Relaxed structures from a DFT study of these cases:
- C on O's site with added H near the interface of amorphous Al2O3 on amorphous InGa3Zn2O8
- C on O's site near the interface of amorphous Al2O3 on amorphous InGa3Zn2O8

They can include metastable forms and reference structures, such as a clean host or a free molecule. Learned potentials proposed many of the starting structures, and made any amorphous part.

A periodic cell (Al52CGa30HIn10O157Zn20, charge +1), relaxed in r2SCAN:
271
Lattice="11 0 0 0 11 0 0 0 25.3497" pbc="T T T"
O 7.888 9.387 0.242
Ga 8.391 3.905 0.251
O 0.317 9.912 0.302
In 2.547 3.896 0.456
Zn 7.573 0.35 0.724
Zn 3.657 0.648 0.7
O 5.633 7.185 0.755
Ga 9.61 9.094 0.934
Ga 5.563 5.23 1.005
Ga 3.46 7.333 1.043
O 5.816 3.197 1.235
O 3.705 5.462 1.192
O 8.97 5.458 1.186
O 1.535 7.723 1.221
In 0.001 6.189 1.253
O 8.997 2.812 1.633
O 3.029 2.27 1.682
Zn 10.937 2.878 1.7
O 0.394 0.998 1.783
O 3.324 10.076 1.75
Zn 1.469 9.683 1.923
O 8.993 10.553 2.143
O 6.268 0.357 2.184
O 0.808 4.466 2.326
O 9.867 7.791 2.326
Ga 6.01 2.094 2.652
Zn 8.313 6.379 2.79
O 3.938 7.788 2.833
O 5.999 5.486 2.855
Ga 10.303 0.371 3.146
O 7.268 7.962 3.153
Zn 8.674 3.631 3.303
Ga 5.627 7.261 3.401
In 7.277 9.989 3.435
Ga 2.803 1.989 3.456
Ga 3.863 9.826 3.483
O 0.373 9.815 3.603
O 4.618 2.536 3.899
O 0.94 6.712 3.896
O 7.242 2.439 3.986
Zn 4.745 4.576 3.961
Ga 10.695 8.06 3.964
O 2.876 0.324 4.142
Ga 1.254 4.806 4.088
O 9.939 1.813 4.274
O 8.706 5.199 4.336
Zn 2.779 7.123 4.385
O 5.436 9.723 4.416
O 1.717 2.929 4.562
O 3.075 5.194 4.743
O 8.571 10.647 4.956
O 2.978 8.894 5.084
Zn 1.613 10.316 5.12
Ga 8.248 1.482 5.248
O 5.174 7.164 5.232
Ga 5.415 2.423 5.612
O 9.956 7.938 5.617
O 5.844 4.235 5.697
Zn 10.696 2.841 5.757
O 0.459 4.657 5.818
Ga 4.676 8.812 6.02
O 6.596 1.147 6.196
In 7.769 4.927 6.213
O 8.717 2.827 6.536
Zn 4.761 5.842 6.52
In 2.37 3.846 6.567
Zn 10.636 6.253 6.576
In 8.95 9.447 6.646
O 0.487 10.27 6.624
O 3.967 2.406 6.779
O 4.511 10.394 7.039
O 6.93 9.036 7.186
O 0.865 2.339 7.313
O 1.237 7.026 7.367
Ga 6.302 10.755 7.449
O 9.086 5.714 7.549
Zn 1.516 0.52 7.665
Ga 0.764 8.718 7.661
O 3.552 5.069 7.826
O 6.255 5.924 7.799
O 4.159 7.954 7.847
O 8.583 0.136 8.045
O 10.029 8.861 8.427
Ga 4.36 1.827 8.478
In 7.88 2.162 8.466
Zn 2.71 6.698 8.669
Ga 3.795 9.706 8.683
O 6.025 1.095 8.768
O 1.95 9.452 8.819
O 3.042 0.663 8.893
In 6.096 7.727 8.905
Ga 0.135 2.612 9.01
Ga 5.339 4.76 9.053
O 6.99 3.884 9.259
Zn 8.647 5.023 9.286
O 9.484 3.129 9.549
O 0.094 0.79 9.577
O 1.3 3.89 9.571
O 4.321 3.211 9.708
O 5.408 9.604 9.663
Ga 9.472 10.847 9.698
Ga 9.499 7.911 9.883
O 4.866 6.164 10.19
O 7.731 7.521 10.181
Zn 1.69 10.87 10.273
O 9.945 6.201 10.388
O 1.829 6.939 10.47
Zn 6.309 0.041 10.599
O 8.152 0.886 10.579
Ga 2.706 3.221 10.566
O 9.933 9.476 10.96
In 0.653 5.299 11.18
O 2.857 9.728 11.278
O 2.209 1.634 11.369
In 9.016 2.55 11.689
O 2.63 4.585 11.808
Zn 8.33 6.454 11.803
Ga 2.231 8.127 11.801
O 5.172 0.915 11.888
Ga 4.226 5.682 11.856
O 10.948 3.366 12.126
O 8.367 4.628 12.122
Zn 3.489 0.192 12.341
Ga 5.821 2.505 12.416
Ga 0.904 1.618 12.711
O 3.62 7.259 12.781
Ga 10.039 9.245 12.822
C 5.096 4.218 12.88
O 10.129 1.054 12.97
O 8.649 7.966 12.992
O 0.698 8.323 13.027
O 7.495 2.454 13.225
O 0.283 5.667 13.305
O 1.841 0.117 13.455
Zn 3.336 3.589 13.589
O 6.814 10.24 13.739
Al 7.917 4.22 13.78
O 6.089 4.648 13.791
Al 0.103 4.037 13.9
O 1.509 2.826 14.002
Ga 7.352 8.582 14.136
Al 0.573 7.054 14.304
O 9.817 10 14.531
O 9.498 3.676 14.608
Al 3.766 7.482 14.573
Ga 9.665 0.884 14.776
O 7.828 5.739 14.81
O 5.888 7.617 14.886
O 3.406 9.271 15.003
O 2.084 6.849 15.114
Al 2.065 10.517 15.064
Al 6.533 0.113 15.191
H 4.38 1.115 15.218
O 5.287 1.506 15.193
Al 5.991 5.739 15.248
O 4.218 5.873 15.219
O 10.362 7.347 15.559
O 3.256 3.554 15.667
O 8.103 0.644 15.841
O 0.796 4.314 15.804
O 2.558 1.008 15.936
Al 1.611 2.561 15.861
Al 2.616 5.281 15.869
O 10.765 1.862 16.012
Al 8.748 6.621 16.02
O 8.194 8.42 15.954
Al 10.1 9.057 16.074
O 0.814 9.762 16.068
Al 4.809 2.972 16.292
O 5.819 9.928 16.318
Al 9.945 3.582 16.43
O 5.99 4.24 16.426
Al 4.173 9.453 16.61
Al 6.439 8.225 16.775
O 9.182 5.184 16.987
O 8.242 2.943 17.08
O 7.02 6.472 17.115
O 4.447 7.833 17.191
Al 7.464 4.521 17.372
Al 8.088 1.283 17.526
O 2.699 5.431 17.616
O 3.093 10.289 17.612
O 4.469 2.123 17.749
O 1.745 2.608 17.765
Al 1.365 9.698 17.773
Al 2.893 1.103 17.953
O 10.345 9.166 18.054
O 10.538 3.507 18.227
Al 3.145 7.077 18.18
O 1.634 8.025 18.201
O 6.654 0.65 18.315
Al 1.378 4.391 18.395
O 6.981 8.634 18.429
O 9.52 0.823 18.463
Al 0.099 1.828 18.517
O 1.097 0.264 18.576
O 0.306 5.78 18.608
Al 9.638 5.116 18.944
Al 7.434 6.938 18.934
Al 10.972 7.484 18.931
O 9.189 6.961 19.006
O 7.669 4.886 19.096
Al 5.316 1.634 19.262
Al 9.602 10.265 19.349
Al 6.526 10.127 19.404
O 3.591 0.976 19.685
O 4.9 9.405 19.73
O 3.64 6.843 19.827
O 6.155 2.99 20.148
O 2.058 4.274 20.095
O 6.141 6.53 20.09
O 0.641 1.934 20.239
O 8.114 10.088 20.237
Al 1.14 0.192 20.49
Al 6.326 4.782 20.54
O 5.923 0.543 20.645
O 2.259 9.785 20.587
O 9.93 4.781 20.67
O 0.359 7.566 20.658
Al 5.078 7.884 20.708
Al 3.929 10.513 20.712
O 10.599 10.356 20.766
Al 3.098 5.536 20.855
Al 1.441 3.065 21.271
O 4.531 4.647 21.405
Al 6.74 1.903 21.514
Al 0.178 5.899 21.532
Al 1.884 8.198 21.558
O 6.41 8.616 21.692
O 1.931 6.284 21.94
O 3.73 8.246 21.929
Al 7.764 9.614 21.924
O 8.42 2.389 22.004
O 7.346 4.931 22.053
Al 9.046 4.277 22.172
O 1.163 0.441 22.28
O 2.825 2.494 22.274
O 0.502 3.991 22.405
O 4.071 10.98 22.497
Al 10.777 10.211 22.607
Al 4.272 3.442 22.687
O 9.254 9.088 22.732
O 9.913 6.087 22.761
O 7.261 0.126 22.893
O 5.768 2.515 22.867
Al 2.63 0.865 23.071
O 0.967 8.865 23.054
O 5.128 6.415 23.436
Al 8.588 1.386 23.49
Al 6.7 5.784 23.48
Al 4.326 7.928 23.533
Al 9.357 7.505 23.57
Al 5.525 10.819 23.551
O 10.093 0.502 23.889
O 9.368 3.828 23.978
Al 0.135 3.983 24.097
O 7.699 7.128 24.083
O 5.482 9.167 24.196
O 4.141 3.513 24.447
O 2.206 0.564 24.718
O 2.99 8.014 24.675
Al 5.8 2.632 24.791
Al 1.169 8.402 24.805
O 5.223 0.893 24.915
O 7.634 1.949 24.887
O 6.719 4.589 24.856
O 1.016 5.185 25.012
O 10.382 7.72 25.002
O 0.603 2.609 25.106
Al 6.677 8.204 25.104
Al 0.499 0.763 25.258

A periodic cell (Al52CGa30HIn10O157Zn20, charge +1), relaxed in r2SCAN:
271
Lattice="11 0 0 0 11 0 0 0 25.3497" pbc="T T T"
Ga 8.393 3.897 0.245
O 7.885 9.385 0.252
O 0.32 9.919 0.3
In 2.555 3.902 0.445
Zn 7.569 0.355 0.702
Zn 3.665 0.65 0.696
O 5.653 7.191 0.785
Ga 9.615 9.098 0.929
Ga 5.569 5.233 1.006
Ga 3.455 7.337 1.053
O 5.821 3.199 1.234
O 3.71 5.467 1.191
O 8.97 5.454 1.18
In 10.996 6.193 1.237
O 1.532 7.727 1.226
O 9.002 2.807 1.632
O 3.032 2.277 1.675
Zn 10.944 2.889 1.692
O 3.334 10.075 1.748
O 0.401 1.008 1.785
Zn 1.477 9.696 1.918
O 9.003 10.558 2.136
O 6.274 0.365 2.17
O 0.799 4.484 2.328
O 9.87 7.791 2.322
Ga 6.011 2.098 2.653
Zn 8.317 6.365 2.787
O 3.941 7.788 2.843
O 6.002 5.478 2.863
Ga 10.306 0.38 3.143
O 7.285 7.947 3.192
Zn 8.682 3.604 3.312
Ga 2.802 1.996 3.448
Ga 5.634 7.255 3.399
In 7.284 9.986 3.399
Ga 3.871 9.823 3.483
O 0.381 9.823 3.601
O 4.617 2.54 3.898
O 0.955 6.73 3.931
O 7.233 2.43 4.004
Zn 4.746 4.577 3.972
Ga 10.706 8.071 3.951
O 2.89 0.33 4.13
Ga 1.256 4.819 4.084
O 9.921 1.808 4.283
O 8.713 5.182 4.337
Zn 2.799 7.136 4.421
O 5.455 9.732 4.4
O 1.709 2.931 4.552
O 3.073 5.194 4.75
O 8.553 10.639 4.946
O 3.014 8.909 5.105
Zn 1.638 10.32 5.112
O 5.176 7.16 5.238
Ga 8.23 1.466 5.273
Ga 5.408 2.41 5.613
O 9.95 7.94 5.604
Zn 10.707 2.831 5.743
O 5.834 4.229 5.714
O 0.452 4.654 5.81
Ga 4.754 8.838 6.02
O 6.586 1.15 6.238
In 7.763 4.91 6.201
Zn 4.752 5.851 6.54
Zn 10.621 6.25 6.535
O 8.712 2.821 6.56
In 2.367 3.854 6.562
In 8.861 9.391 6.602
O 0.489 10.304 6.598
O 3.95 2.406 6.77
O 6.841 8.995 7.122
O 4.519 10.407 7.05
O 0.861 2.351 7.313
O 1.176 7.048 7.379
O 9.073 5.728 7.538
Ga 6.314 10.749 7.529
Ga 0.743 8.757 7.62
Zn 1.524 0.53 7.655
O 3.516 5.094 7.829
O 6.243 5.899 7.827
O 4.144 7.945 7.879
O 8.469 0.084 8.004
O 9.998 8.92 8.419
Ga 4.343 1.829 8.469
In 7.853 2.159 8.476
Zn 2.66 6.714 8.653
Ga 3.78 9.707 8.673
O 6.008 1.13 8.811
O 1.932 9.454 8.8
O 3.031 0.666 8.899
In 6.067 7.718 8.918
Ga 0.122 2.582 9.011
Ga 5.343 4.75 9.089
O 7.008 3.894 9.344
Zn 8.677 4.992 9.254
O 0.063 0.748 9.527
O 9.467 3.083 9.579
O 1.268 3.861 9.607
O 5.429 9.643 9.615
Ga 9.471 10.739 9.605
O 4.291 3.226 9.68
Ga 9.559 7.892 9.868
O 7.752 7.65 10.139
O 4.95 6.138 10.27
Zn 1.677 10.851 10.275
O 9.879 6.169 10.436
O 8.168 0.761 10.548
O 1.781 6.926 10.457
Zn 6.268 0.069 10.65
Ga 2.702 3.195 10.579
O 10.01 9.438 10.948
In 0.644 5.278 11.188
O 2.852 9.688 11.261
O 2.167 1.607 11.358
In 9.063 2.313 11.678
H 7.155 4.503 11.686
O 2.637 4.569 11.81
Zn 8.241 6.659 11.773
Ga 2.24 8.083 11.803
Ga 4.276 5.608 11.918
O 5.154 0.849 11.994
O 8.01 4.79 12.071
O 10.832 3.377 12.151
Zn 3.497 0.089 12.4
Ga 0.933 1.566 12.745
O 3.639 7.22 12.778
Ga 10.089 9.268 12.823
C 5.135 4.109 12.928
O 10.177 0.949 12.974
Ga 5.774 2.245 12.979
O 8.668 8.02 13.02
O 0.72 8.303 13.033
O 7.634 2.49 13.185
O 0.26 5.664 13.295
O 1.847 0.076 13.471
Zn 3.32 3.582 13.596
O 6.875 10.292 13.746
Al 7.902 4.215 13.845
Al 0.098 4.039 13.918
O 6.078 4.544 13.923
O 1.488 2.822 13.984
Ga 7.373 8.636 14.179
Al 0.576 7.04 14.313
O 9.844 9.97 14.549
O 9.486 3.741 14.608
Al 3.777 7.482 14.573
Ga 9.68 0.833 14.806
O 7.827 5.77 14.789
O 5.549 1.681 14.922
O 5.904 7.643 14.89
O 3.407 9.264 14.992
O 2.097 6.82 15.097
Al 2.072 10.517 15.097
Al 6.52 0.185 15.184
O 4.243 5.894 15.244
Al 6.002 5.742 15.325
O 3.267 3.541 15.647
O 10.366 7.326 15.572
O 0.79 4.312 15.79
O 8.139 0.596 15.866
Al 1.603 2.575 15.866
Al 2.659 5.27 15.873
O 2.448 1.005 15.984
O 10.74 1.887 15.986
Al 8.743 6.619 16.029
O 8.209 8.423 15.976
Al 4.872 2.864 16.133
Al 10.112 9.036 16.097
O 0.821 9.73 16.081
O 5.827 9.967 16.303
Al 9.935 3.586 16.436
O 5.962 4.228 16.482
Al 4.188 9.479 16.586
Al 6.435 8.249 16.772
O 9.157 5.177 16.994
O 8.244 2.929 17.073
O 7 6.476 17.098
O 4.46 7.862 17.189
Al 7.442 4.485 17.398
Al 8.116 1.269 17.524
O 4.52 2.023 17.616
O 2.702 5.447 17.616
O 3.097 10.282 17.6
O 1.75 2.636 17.774
Al 1.377 9.702 17.783
Al 2.904 1.107 17.888
O 10.345 9.163 18.066
O 10.531 3.509 18.229
Al 3.156 7.095 18.173
O 1.637 8.029 18.213
O 6.689 0.644 18.321
Al 1.389 4.405 18.397
O 6.985 8.639 18.426
O 9.54 0.831 18.477
Al 0.116 1.84 18.533
O 1.101 0.268 18.583
O 0.302 5.784 18.604
Al 9.637 5.119 18.942
Al 7.43 6.941 18.925
Al 10.974 7.488 18.933
O 9.186 6.962 18.999
O 7.666 4.892 19.105
Al 5.324 1.639 19.195
Al 6.537 10.131 19.401
Al 9.611 10.27 19.356
O 3.604 1.013 19.635
O 4.909 9.418 19.731
O 3.643 6.858 19.823
O 6.136 3.002 20.114
O 2.064 4.29 20.098
O 6.139 6.543 20.087
O 8.119 10.09 20.244
O 0.649 1.941 20.25
Al 1.148 0.198 20.491
Al 6.317 4.794 20.532
O 5.906 0.556 20.628
O 2.288 9.81 20.592
O 9.932 4.787 20.67
O 0.363 7.573 20.66
Al 5.075 7.899 20.707
Al 3.958 10.569 20.684
O 10.609 10.355 20.77
Al 3.102 5.555 20.855
Al 1.453 3.077 21.269
O 4.534 4.666 21.41
Al 6.722 1.922 21.484
Al 0.183 5.904 21.534
Al 1.895 8.211 21.555
O 6.408 8.617 21.704
O 1.933 6.293 21.943
O 3.733 8.23 21.937
Al 7.766 9.613 21.927
O 8.406 2.393 21.987
O 7.34 4.937 22.049
Al 9.039 4.282 22.163
O 1.164 0.446 22.285
O 2.833 2.496 22.27
O 0.516 4.003 22.403
O 4.078 10.989 22.489
Al 10.781 10.216 22.607
Al 4.274 3.451 22.681
O 9.259 9.091 22.735
O 9.916 6.089 22.763
O 7.261 0.12 22.895
O 5.77 2.525 22.855
Al 2.635 0.866 23.068
O 0.974 8.872 23.055
Al 8.58 1.388 23.472
Al 6.703 5.785 23.482
O 5.13 6.415 23.478
Al 4.326 7.928 23.54
Al 5.528 10.817 23.546
Al 9.36 7.507 23.567
O 10.088 0.509 23.886
O 9.369 3.827 23.968
Al 0.136 3.987 24.088
O 7.703 7.13 24.085
O 5.48 9.168 24.206
O 4.146 3.518 24.442
O 2.211 0.572 24.718
O 2.993 8.019 24.685
Al 5.804 2.638 24.784
Al 1.175 8.409 24.803
O 5.23 0.897 24.908
O 7.637 1.958 24.877
O 6.723 4.588 24.855
O 1.019 5.187 25.008
O 10.386 7.726 25
O 0.603 2.615 25.103
Al 6.677 8.201 25.105
Al 0.5 0.771 25.251

A periodic cell (Al52CGa30HIn10O157Zn20, charge -1), relaxed in r2SCAN:
271
Lattice="11 0 0 0 11 0 0 0 25.3497" pbc="T T T"
Ga 8.357 3.881 0.246
O 7.865 9.349 0.257
O 0.304 9.883 0.303
In 2.518 3.866 0.446
Zn 7.568 0.323 0.709
Zn 3.63 0.603 0.695
O 5.598 7.162 0.751
Ga 9.595 9.061 0.943
Ga 5.534 5.207 1.008
Ga 3.447 7.316 1.058
O 5.786 3.158 1.226
O 3.676 5.436 1.174
O 8.946 5.438 1.164
In 10.976 6.161 1.242
O 1.512 7.691 1.221
O 8.969 2.783 1.62
O 3.006 2.236 1.67
Zn 10.911 2.849 1.694
O 3.328 10.014 1.739
O 0.368 0.972 1.783
Zn 1.465 9.655 1.927
O 9.002 10.527 2.142
O 6.266 0.311 2.163
O 0.779 4.444 2.313
O 9.863 7.762 2.335
Ga 6.004 2.048 2.64
Zn 8.294 6.318 2.793
O 5.98 5.457 2.853
O 3.931 7.745 2.86
O 7.263 7.912 3.148
Ga 10.304 0.339 3.177
Zn 8.686 3.535 3.337
Ga 5.621 7.225 3.45
In 7.298 9.949 3.421
Ga 2.812 1.957 3.453
Ga 3.874 9.755 3.486
O 0.394 9.792 3.617
O 4.626 2.485 3.895
O 0.955 6.704 3.922
O 7.241 2.346 3.981
Zn 4.76 4.525 3.988
Ga 10.703 8.041 3.97
O 2.9 0.277 4.103
Ga 1.256 4.779 4.07
O 9.93 1.792 4.292
O 8.678 5.134 4.319
O 5.469 9.664 4.389
O 1.714 2.89 4.544
Zn 2.791 7.101 4.485
O 3.07 5.161 4.681
O 8.614 10.582 4.945
O 3.058 8.873 5.137
Zn 1.678 10.283 5.141
Ga 8.228 1.4 5.278
O 5.201 7.113 5.285
Ga 5.43 2.336 5.619
O 9.95 7.92 5.617
O 5.855 4.163 5.691
Zn 10.666 2.821 5.83
O 0.444 4.631 5.782
Ga 4.833 8.817 6.067
O 6.593 1.049 6.21
In 7.764 4.887 6.22
O 8.712 2.764 6.539
In 2.353 3.82 6.549
Zn 4.767 5.774 6.578
Zn 10.692 6.252 6.577
O 0.563 10.313 6.637
In 8.889 9.358 6.663
O 3.957 2.38 6.751
O 6.851 8.964 7.108
O 4.557 10.397 7.068
O 0.897 2.356 7.367
O 1.244 7.09 7.373
O 9.139 5.647 7.481
Zn 1.569 0.537 7.726
O 3.417 5.114 7.735
Ga 0.812 8.784 7.693
Ga 6.349 10.715 7.653
O 6.267 5.817 7.823
O 4.221 7.961 7.968
O 8.483 0.034 8.056
Ga 4.379 1.889 8.466
In 7.982 2.157 8.504
O 10.081 8.947 8.472
Zn 2.729 6.691 8.691
Ga 3.854 9.735 8.716
O 6.066 1.232 8.787
O 3.115 0.686 8.939
O 2.004 9.483 8.872
In 6.113 7.686 8.982
Ga 0.32 2.602 9.147
Ga 5.576 4.706 9.216
Zn 8.855 5.067 9.299
O 7.213 3.893 9.414
O 9.627 3.11 9.496
O 0.149 0.726 9.586
O 5.606 9.773 9.563
O 4.416 3.272 9.68
O 1.529 3.846 9.681
Ga 9.514 10.761 9.687
O 7.953 7.301 9.846
Ga 9.706 7.835 9.903
O 4.99 6.114 10.228
O 10.257 6.152 10.239
Zn 1.792 10.883 10.359
O 8.219 0.894 10.528
O 1.989 6.984 10.517
Zn 6.264 0.311 10.705
Ga 2.929 3.232 10.763
O 9.884 9.398 11.014
In 0.898 5.318 11.223
O 3.016 9.745 11.341
O 2.256 1.626 11.415
In 9.051 2.568 11.597
Zn 7.939 6.474 11.635
Ga 2.378 8.132 11.895
O 5.14 1.239 11.993
O 10.989 3.383 11.985
O 2.854 4.522 12.042
O 8.548 4.727 12.077
Ga 4.985 6.056 12.107
O 6.268 7.413 12.093
Zn 3.567 0.25 12.453
Ga 0.961 1.632 12.775
Ga 10.008 9.105 12.879
O 10.158 1.127 12.95
O 3.635 7.267 12.974
O 0.737 8.289 13.048
Ga 5.841 2.53 13.126
O 8.621 7.853 13.089
O 7.698 2.444 13.245
C 5.741 4.547 13.31
O 0.399 5.639 13.334
O 1.863 0.126 13.48
Ga 6.806 8.476 13.457
Al 7.919 4.231 13.633
O 6.659 10.248 13.561
Al 10.966 4.006 13.678
Zn 3.749 4.219 13.711
H 8.23 6.623 13.953
O 1.238 2.859 14.119
Al 0.603 7.033 14.338
O 9.845 10.008 14.492
O 9.488 3.811 14.612
O 7.909 5.909 14.625
Ga 9.638 0.882 14.723
Al 3.691 7.509 14.786
O 5.509 1.637 14.903
O 5.859 7.585 14.911
O 3.36 9.323 15.019
Al 6.487 0.114 15.056
Al 5.868 5.65 15.07
Al 2.019 10.534 15.099
O 4.113 5.813 15.229
O 2.03 6.852 15.28
O 10.355 7.318 15.542
O 3.25 3.511 15.559
O 8.078 0.565 15.77
Al 1.546 2.568 15.875
O 2.408 1.001 16.013
Al 2.534 5.224 15.96
Al 10.046 9.047 16.042
O 10.65 1.866 16.055
Al 4.831 2.819 16.085
Al 8.749 6.674 16.116
O 8.306 8.437 16.132
O 0.767 9.739 16.089
O 5.998 4.2 16.242
O 0.867 4.315 16.193
O 5.803 9.939 16.228
Al 9.898 3.556 16.429
Al 6.562 8.281 16.602
Al 4.162 9.493 16.608
O 9.106 5.142 16.94
O 8.171 2.899 17.049
O 7.006 6.446 17.031
O 4.254 7.809 17.035
Al 7.39 4.479 17.316
Al 8.06 1.222 17.445
O 4.492 2.06 17.615
O 3.063 10.275 17.642
O 2.723 5.403 17.69
O 1.698 2.559 17.822
Al 1.319 9.676 17.789
Al 2.861 1.101 17.895
O 10.328 9.139 18.106
Al 3.078 7.079 18.16
O 1.575 8.009 18.241
O 6.632 0.604 18.276
O 10.431 3.472 18.26
Al 1.27 4.378 18.254
O 6.835 8.6 18.358
O 9.455 0.786 18.458
Al 0.046 1.801 18.514
O 1.025 0.221 18.613
O 0.219 5.775 18.594
Al 9.563 5.088 18.925
Al 7.336 6.923 18.851
Al 10.898 7.479 18.922
O 7.577 4.859 19.044
O 9.097 6.935 18.956
Al 5.302 1.617 19.177
Al 6.479 10.096 19.35
Al 9.559 10.237 19.346
O 3.591 0.997 19.629
O 4.857 9.397 19.742
O 3.593 6.865 19.816
O 1.955 4.273 20.048
O 6.098 2.982 20.107
O 6.089 6.521 20.065
O 8.053 9.986 20.204
O 0.558 1.901 20.259
Al 1.059 0.169 20.498
Al 6.274 4.775 20.501
O 5.904 0.535 20.606
O 2.221 9.792 20.6
O 9.843 4.783 20.66
O 0.281 7.559 20.659
Al 5.014 7.867 20.703
Al 3.888 10.543 20.672
Al 3.025 5.513 20.781
O 10.516 10.344 20.797
Al 1.381 3.066 21.224
O 4.463 4.635 21.366
Al 6.682 1.907 21.468
Al 0.119 5.884 21.498
Al 1.839 8.176 21.542
O 6.341 8.565 21.73
O 1.876 6.259 21.899
O 3.673 8.214 21.94
Al 7.708 9.56 21.903
O 8.363 2.361 21.994
O 7.29 4.907 22.035
O 2.763 2.481 22.248
Al 8.997 4.255 22.164
O 1.107 0.405 22.298
O 0.433 3.963 22.382
O 4.034 10.978 22.471
Al 10.724 10.176 22.616
Al 4.216 3.43 22.654
O 9.198 9.051 22.736
O 5.719 2.504 22.837
O 9.876 6.062 22.762
O 7.22 0.073 22.884
Al 2.583 0.851 23.055
O 0.921 8.829 23.055
O 5.081 6.375 23.448
Al 8.528 1.337 23.465
Al 6.657 5.756 23.471
Al 4.292 7.896 23.529
Al 5.483 10.787 23.53
Al 9.319 7.474 23.573
O 10.036 0.464 23.9
O 9.323 3.81 23.971
Al 0.093 3.955 24.078
O 7.659 7.096 24.086
O 5.439 9.144 24.206
O 4.096 3.484 24.422
O 2.178 0.549 24.712
O 2.963 7.988 24.681
Al 5.756 2.606 24.771
Al 1.147 8.373 24.802
O 5.18 0.869 24.89
O 7.592 1.917 24.867
O 6.681 4.561 24.851
O 0.984 5.15 24.997
O 10.351 7.695 25.003
O 0.559 2.58 25.094
Al 6.643 8.18 25.105
Al 0.467 0.735 25.255
